ZrTa2N (space group P4/nmm); DFT (r2SCAN); ΔEf -0.9 eV/atom
MgV2O5 (space group Cmcm), migration of the magnesium vacancy, ion charge: 2, path: the easiest that leads in all three directions; r²SCAN+U on a learned potential's paths; activation energy for migration in all three dimensions 3.62 eV
V7Al45 (space group C2/m), (100) surface, ending in 2 Al over Al and, on the other side, ending in 2 Al over 2 Al and 2 Al; DFT (r2SCAN); surface energy averaged over both terminations 1.43 J/m^2; directionally averaged mean tensile surface stress f 2.0 N/m
Lu2Si2O7 (space group C2/m), interstitial Lu; hybrid DFT (HSE06) (remark: further charges may be stable); (3+/2+) level relative to the valence band maximum 4.34 eV; (3+/2+) level's depth below the conduction band minimum 2.20 eV; (2+/1+) level relative to the valence band maximum 5.17 eV; (2+/1+) level's depth below the conduction band minimum 1.37 eV
CrPS4 (space group C2/m); hybrid DFT (HSE06); calculated monolayer bandgap Eg 2.28 eV
Zr0.257Hf0.743S2 (space group P-3m1), random alloy; hybrid DFT (HSE06); calculated band gap in the presence of spin-orbit coupling 1.78 eV; smallest vertical energy gap at the Brillouin-zone points calculated 2.68 eV; calculated bowing constant of the band gap 0.12 eV
YIr6Ge3Si (space group P-6m2), (0001) surface, ending in YIr3Si over Ir3Ge3; DFT (r2SCAN); work function Φ 4.5 eV
ZnSnAsP (space group I212121), C on As's site; DD-RSH-CAM; (0/1-) level relative to the valence band maximum 0.02 eV; (0/1-) level's depth below the conduction band minimum 1.19 eV
Bi2Pt2O7 (space group Fd-3m), bismuth vacancy, in equilibrium with the phases into which the crystal would decompose; r²SCAN with HSE06 band edges; energy of defect formation with the Fermi level at the gap centre 0.84 eV
CaGa2P2 (space group P63/mmc), germanium-on-phosphorus substitution, in the growth that favours it most; r²SCAN with HSE06 band edges; energy of defect formation with the Fermi level at the gap centre -0.14 eV
As2Se2S (space group C2/m), neutral arsenic vacancy, site 4i at 0.11 0 0.42, As-rich; r²SCAN+rVV10 (remark: ends as Se on As's site beside a vacancy of Se); formation energy E_f 1.4 eV
BaP4Te2 (space group Pnma), carbon-on-phosphorus substitution, site 8d at 0.07 0.01 0.46, in the growth that favours it most; r²SCAN+rVV10 with HSE06 band edges; formation energy (charge +3, Fermi level at VBM) 1.38 eV; formation energy (charge +2, Fermi level at VBM) 2.02 eV; formation energy (charge +1, Fermi level at VBM) 1.74 eV; formation energy (charge 0, Fermi level at VBM) 2.00 eV; formation energy (charge -1, Fermi level at VBM) 2.54 eV